Crystal  System  Functional  Remark  Result
amorphous gallium-zinc oxide (2:1 Ga:Zn)  O atom (bonded to 2 Ga and 1 Zn; 3.73 Å from the defect) at interstitial H (charge -1; as a hydroxyl; nearest metals Ga at 2.4 Å, Zn at 2.5 Å, Zn at 3.1 Å, Ga at 3.1 Å and Zn at 3.2 Å)  r2SCAN meta-GGA  such values missed their lab check; a learned potential made the glass; it may ionize in a larger cell; metals trap two of the electrons  electric quadrupole coupling constant C_Q of the O-17 nucleus 5.40 MHz; electric-field-gradient (EFG) asymmetry η 0.44
amorphous multicomponent oxide with In, Ga and Zn cations in a mole ratio of 1:2:1  O atom (bonded to 1 In, 1 Ga and 1 Zn; 3.37 Å from the defect) at an O vacancy holding one H (charge -1; as H on metal; the missing O was bonded to 1 In and 2 Zn; nearest metals Zn at 1.7 Å, Zn at 1.9 Å, In at 2.3 Å, Ga at 3.3 Å and Ga at 3.7 Å)  r2SCAN meta-GGA  such values missed their lab check; a learned potential made the glass; metals trap two of the electrons, and in HSE06 such forms are almost never as stable as charge +1  electric quadrupole coupling constant C_Q of the O-17 nucleus 4.44 MHz; electric-field-gradient (EFG) asymmetry η 0.82
amorphous indium-gallium oxide (1:2 In:Ga)  O atom (bonded to 2 In and 2 Ga; 3.75 Å from the defect) at an O vacancy holding two H (charge +2; as one H on metal and a hydroxyl; the missing O was bonded to 2 In and 1 Ga; nearest metals Ga at 1.9 Å, In at 2.7 Å, Ga at 3.0 Å, Ga at 3.2 Å and In at 3.4 Å)  LAK on r2SCAN geometries  such values missed their lab check; a learned potential made the glass  electric quadrupole coupling constant C_Q of the O-17 nucleus 3.18 MHz
amorphous indium-gallium oxide (1:1 In:Ga)  O atom (bonded to 3 In and 1 Ga; 3.15 Å from the defect) at an O vacancy holding two H (charge 0; as two H on metals; the missing O was bonded to 3 In and 1 Ga; nearest metals In at 1.9 Å, In at 2.1 Å, Ga at 2.4 Å, In at 2.5 Å and In at 3.9 Å)  HSE06 on r2SCAN geometries  such values missed their lab check; a learned potential made the glass  electric quadrupole coupling constant C_Q of the O-17 nucleus -2.57 MHz
amorphous gallium-zinc oxide (5:1 Ga:Zn)  O atom (bonded to 3 Ga; 3.54 Å from the defect) at an O vacancy holding one H (charge +1; as H on metal; the missing O was bonded to 3 Ga; nearest metals Ga at 1.8 Å, Ga at 1.8 Å, Ga at 2.0 Å, Zn at 2.9 Å and Ga at 3.0 Å)  HSE06 on r2SCAN geometries  such values missed their lab check; a learned potential made the glass; the sign means little, as η is near 1  electric quadrupole coupling constant C_Q of the O-17 nucleus 3.81 MHz
amorphous multicomponent oxide with In, Ga and Zn cations in a mole ratio of 10:1:1  O atom (bonded to 4 In; 3.70 Å from the defect) at an O vacancy (charge +2; the missing O was bonded to 2 In and 1 Zn; nearest metals In at 2.4 Å, Zn at 2.5 Å, In at 2.6 Å, In at 3.3 Å and In at 3.6 Å)  HSE06 on r2SCAN geometries  such values missed their lab check; a learned potential made the glass; the structure isn't a minimum in HSE06; includes a lasting rearrangement of the glass  electric quadrupole coupling constant C_Q of the O-17 nucleus 3.12 MHz
amorphous Ga2O3  O atom (bonded to 3 Ga at 1.82 to 1.94 Å) (the lower in coupling of 2 such), sample 8, generated by quenching, no defect introduced  r2SCAN with semicore states  such values missed their lab check; a learned potential made the glass  electric quadrupole coupling constant C_Q of the O-17 nucleus 4.26 MHz
amorphous multicomponent oxide with In, Ga and Zn cations in a mole ratio of 1:4:1  O atom (bonded to 1 In, 1 Ga and 1 Zn; 3.64 Å from the defect) at interstitial H (charge +1; as a hydroxyl; nearest metals Ga at 2.4 Å, Ga at 2.4 Å, Zn at 2.4 Å, Ga at 2.8 Å and Zn at 3.1 Å)  LAK on r2SCAN geometries  such values missed their lab check; a learned potential made the glass; the sign means little, as η is near 1  electric quadrupole coupling constant C_Q of the O-17 nucleus 5.13 MHz
InGaZnO4 (amorphous, low density, 5.24 g/cm³)  O atom (bonded to 2 In and 2 Zn; 3.36 Å from the defect) at an O vacancy with one H 3.7 Å away (charge -1; as H on metal; the missing O was bonded to 1 In and 2 Zn; the metals nearest to the vacant site are In at 1.7 Å, Zn at 1.8 Å, Zn at 1.9 Å, Zn at 2.5 Å and Zn at 3.2 Å)  r2SCAN meta-GGA  such values missed their lab check; a learned potential made the glass; metals trap two of the electrons, and in HSE06 such forms are almost never as stable as charge +1  electric quadrupole coupling constant C_Q of the O-17 nucleus 1.90 MHz; electric-field-gradient (EFG) asymmetry η 0.76
amorphous indium-gallium oxide (1:5 In:Ga)  O atom (bonded to 2 In and 2 Ga; 3.79 Å from the defect) at an O vacancy with one H 3.0 Å away (charge -1; as H on metal; the missing O was bonded to 3 Ga; the metals nearest to the vacant site are Ga at 1.4 Å, Ga at 1.7 Å, Ga at 2.2 Å, Ga at 3.5 Å and Ga at 3.5 Å)  r2SCAN meta-GGA  such values missed their lab check; a learned potential made the glass; metals trap two of the electrons, and in HSE06 such forms are almost never as stable as charge +1; includes a lasting rearrangement of the glass  electric quadrupole coupling constant C_Q of the O-17 nucleus 2.95 MHz; electric-field-gradient (EFG) asymmetry η 0.55
amorphous indium-zinc oxide (5:1 In:Zn)  O atom (bonded to 2 In and 2 Zn; 3.31 Å from the defect) at an O vacancy (charge +2; the missing O was bonded to 2 In and 1 Zn; nearest metals Zn at 2.3 Å, In at 2.3 Å, In at 2.5 Å, Zn at 3.0 Å and Zn at 3.1 Å)  HSE06 on r2SCAN geometries  such values missed their lab check; a learned potential made the glass  electric quadrupole coupling constant C_Q of the O-17 nucleus 2.66 MHz
amorphous multicomponent oxide with In, Ga and Zn cations in a mole ratio of 1:3:6  O atom (bonded to 4 Zn at 1.87 to 2.10 Å), sample 8, generated by quenching, no defect introduced  r2SCAN with semicore states  such values missed their lab check; a learned potential made the glass; the sign means little, as η is near 1  electric quadrupole coupling constant C_Q of the O-17 nucleus -2.37 MHz
amorphous indium-gallium oxide (2:1 In:Ga)  O atom (bonded to 3 In at 2.05 to 2.09 Å), sample 3, generated by quenching, no defect introduced  LAK on r2SCAN geometries  such values missed their lab check; a learned potential made the glass  electric quadrupole coupling constant C_Q of the O-17 nucleus 5.18 MHz
amorphous gallium-zinc oxide (1:1 Ga:Zn)  O atom (bonded to 2 Ga and 2 Zn; 3.76 Å from the defect) at interstitial H (charge +1; as a hydroxyl; nearest metals Zn at 2.2 Å, Ga at 2.3 Å, Zn at 2.4 Å, Zn at 2.6 Å and Ga at 2.6 Å)  r2SCAN meta-GGA  such values missed their lab check; a learned potential made the glass  electric quadrupole coupling constant C_Q of the O-17 nucleus 2.47 MHz; electric-field-gradient (EFG) asymmetry η 0.33
amorphous multicomponent oxide with In, Ga and Zn cations in a mole ratio of 5:1:6  O atom (bonded to 1 In, 1 Ga and 1 Zn; 2.31 Å from the defect) at interstitial H (charge +1; as a hydroxyl; nearest metals In at 2.6 Å, In at 2.7 Å, In at 2.7 Å, Zn at 2.9 Å and Ga at 2.9 Å)  HSE06 on r2SCAN geometries  such values missed their lab check; a learned potential made the glass; includes a lasting rearrangement of the glass  electric quadrupole coupling constant C_Q of the O-17 nucleus 4.39 MHz
amorphous multicomponent oxide with In, Ga and Zn cations in a mole ratio of 3:2:1  O atom (bonded to 2 In, 1 Ga and 1 Zn; 3.39 Å from the defect) at interstitial H (charge +1; as a hydroxyl; nearest metals Ga at 2.4 Å, In at 2.5 Å, In at 2.8 Å, In at 2.9 Å and In at 3.0 Å)  r2SCAN meta-GGA  such values missed their lab check; a learned potential made the glass  electric quadrupole coupling constant C_Q of the O-17 nucleus -2.49 MHz; electric-field-gradient (EFG) asymmetry η 0.69
amorphous multicomponent oxide with In, Ga and Zn cations in a mole ratio of 2:1:3  O atom (bonded to 1 In and 2 Ga; 2.87 Å from the defect) at an O vacancy holding one H (charge -1; as H on metal; the missing O was bonded to 1 Ga and 3 Zn; nearest metals Ga at 1.8 Å, Zn at 1.9 Å, Zn at 2.5 Å, Zn at 2.9 Å and Zn at 3.3 Å)  LAK on r2SCAN geometries  such values missed their lab check; a learned potential made the glass; it may ionize in a larger cell; metals trap two of the electrons, and in HSE06 such forms are almost never as stable as charge +1  electric quadrupole coupling constant C_Q of the O-17 nucleus 4.08 MHz
amorphous Ga-Zn oxide (Ga:Zn = 1:2)  O atom (bonded to 3 Zn at 1.86 to 1.91 Å), defect-free, quenched sample 6  LAK on r2SCAN geometries  such values missed their lab check; a learned potential made the glass  electric quadrupole coupling constant C_Q of the O-17 nucleus 3.69 MHz
amorphous indium-gallium oxide (3:1 In:Ga)  O atom (bonded to 3 In; 3.05 Å from the defect) at an O vacancy (charge +2; the missing O was bonded to 3 In and 1 Ga; nearest metals In at 2.2 Å, Ga at 2.2 Å, In at 2.3 Å, In at 2.5 Å and In at 3.3 Å)  LAK on r2SCAN geometries  such values missed their lab check; a learned potential made the glass; the structure isn't a minimum in HSE06  electric quadrupole coupling constant C_Q of the O-17 nucleus 3.60 MHz
amorphous indium-zinc oxide (1:2 In:Zn)  O atom (bonded to 2 In and 2 Zn; 2.91 Å from the defect) at interstitial H (charge -1; as a hydroxyl; nearest metals Zn at 2.2 Å, Zn at 2.2 Å, Zn at 2.6 Å, In at 2.7 Å and In at 2.9 Å)  r2SCAN meta-GGA  such values missed their lab check; a learned potential made the glass; it may ionize in a larger cell; metals trap two of the electrons, and in HSE06 such forms are almost never as stable as charge +1  electric quadrupole coupling constant C_Q of the O-17 nucleus -1.80 MHz; electric-field-gradient (EFG) asymmetry η 0.15
amorphous In-Ga-Zn oxide (In:Ga:Zn = 2:3:1)  O atom (bonded to 3 Ga; 3.39 Å from the defect) at interstitial H (charge -1; as H on metal; nearest metals In at 1.7 Å, In at 3.0 Å, Ga at 3.1 Å, Ga at 3.3 Å and Ga at 3.6 Å)  HSE06 on r2SCAN geometries  such values missed their lab check; a learned potential made the glass; usually not the lowest form at this charge  electric quadrupole coupling constant C_Q of the O-17 nucleus 5.31 MHz
amorphous multicomponent oxide with In, Ga and Zn cations in a mole ratio of 1:1:2  O atom (bonded to 2 In and 1 Zn; 3.37 Å from the defect) at an O vacancy holding one H (charge +1; as H on metal; the missing O was bonded to 2 In and 2 Zn; nearest metals Zn at 1.7 Å, In at 2.2 Å, In at 2.5 Å, Zn at 2.7 Å and Ga at 3.2 Å)  HSE06 on r2SCAN geometries  such values missed their lab check; a learned potential made the glass  electric quadrupole coupling constant C_Q of the O-17 nucleus 4.64 MHz
amorphous indium-zinc oxide (2:1 In:Zn)  O atom (bonded to 2 In and 2 Zn; 3.37 Å from the defect) at an O vacancy holding two H (charge +2; as one H on metal and a hydroxyl; the missing O was bonded to 1 In and 2 Zn; nearest metals Zn at 1.7 Å, In at 2.1 Å, Zn at 2.5 Å, In at 3.4 Å and In at 3.5 Å)  LAK on r2SCAN geometries  such values missed their lab check; a learned potential made the glass  electric quadrupole coupling constant C_Q of the O-17 nucleus 1.79 MHz
amorphous In-Ga-Zn oxide (In:Ga:Zn = 1:1:4)  O atom (bonded to 1 In, 1 Ga and 1 Zn; 2.75 Å from the defect) at interstitial H (charge -1; as H on metal; nearest metals Zn at 1.6 Å, Zn at 1.8 Å, Zn at 2.7 Å, Zn at 3.0 Å and Ga at 3.1 Å)  LAK on r2SCAN geometries  such values missed their lab check; a learned potential made the glass; usually not the lowest form at this charge  electric quadrupole coupling constant C_Q of the O-17 nucleus 3.88 MHz
amorphous indium-zinc oxide (1:1 In:Zn)  O atom (bonded to 1 In and 3 Zn at 1.95 to 2.17 Å), sample 6, generated by quenching, no defect introduced  r2SCAN with semicore states  such values missed their lab check; a learned potential made the glass  electric quadrupole coupling constant C_Q of the O-17 nucleus 2.79 MHz
amorphous indium-zinc oxide (1:5 In:Zn)  O atom (neighbours Zn at 1.98 Å (which has 4 O), In at 2.05 Å (4 O), In at 2.07 Å (5 O); 2.35 Å from the defect) at an O vacancy (charge +2; the missing O was bonded to 2 In and 2 Zn; nearest metals In at 2.4 Å, In at 2.5 Å, Zn at 2.6 Å, Zn at 2.6 Å and Zn at 3.4 Å)  r2SCAN meta-GGA  such values missed their lab check; a learned potential made the glass  electric quadrupole coupling constant C_Q of the O-17 nucleus 5.92 MHz; electric-field-gradient (EFG) asymmetry η 0.39
amorphous multicomponent oxide with In, Ga and Zn cations in a mole ratio of 4:1:1  O atom (bonded to 3 In; to 3 In and 1 Zn without the defect; 2.28 Å from the defect) at an O vacancy (charge +2; the missing O was bonded to 3 In; nearest metals In at 2.3 Å, In at 2.4 Å, In at 2.8 Å, In at 3.6 Å and In at 3.6 Å)  LAK on r2SCAN geometries  such values missed their lab check; a learned potential made the glass; includes a lasting rearrangement of the glass  electric quadrupole coupling constant C_Q of the O-17 nucleus 3.96 MHz
amorphous multicomponent oxide with In, Ga and Zn cations in a mole ratio of 2:1:1  O atom (bonded to 1 In and 3 Ga; 3.14 Å from the defect) at two interstitial H from a split H2 (charge 0; as one H on metal and a hydroxyl; the metals nearest to either H are In at 1.7 Å, Zn at 2.5 Å, Ga at 2.6 Å, In at 2.6 Å and Ga at 3.0 Å)  r2SCAN meta-GGA  such values missed their lab check; a learned potential made the glass; the structure isn't a minimum in HSE06  electric quadrupole coupling constant C_Q of the O-17 nucleus 1.81 MHz; electric-field-gradient (EFG) asymmetry η 0.23
amorphous In-Zn oxide (In:Zn = 1:3)  O atom (of a hydroxyl; neighbours Zn at 2.07 Å (which has 5 O), Zn at 2.17 Å (4 O), In at 2.21 Å (5 O); H at 0.982 Å; 0.98 Å from the defect) at interstitial H (charge -1; as a hydroxyl; nearest metals In at 2.4 Å, In at 2.5 Å, Zn at 2.6 Å, Zn at 2.8 Å and In at 3.0 Å)  HSE06 on r2SCAN geometries  such values missed their lab check; a learned potential made the glass; it may ionize in a larger cell; metals trap two of the electrons, and in HSE06 such forms are almost never as stable as charge +1  electric quadrupole coupling constant C_Q of the O-17 nucleus -5.98 MHz; electric-field-gradient (EFG) asymmetry η 0.65
amorphous multicomponent oxide with In, Ga and Zn cations in a mole ratio of 5:1:3  O atom (bonded to 2 In and 2 Zn; 3.26 Å from the defect) at an O vacancy holding one H (charge -1; as H on metal; the missing O was bonded to 4 In; nearest metals In at 1.8 Å, In at 1.9 Å, In at 2.1 Å, In at 2.8 Å and Ga at 3.7 Å)  HSE06 on r2SCAN geometries  such values missed their lab check; a learned potential made the glass; it may ionize in a larger cell; metals trap two of the electrons, and in HSE06 such forms are almost never as stable as charge +1  electric quadrupole coupling constant C_Q of the O-17 nucleus 2.80 MHz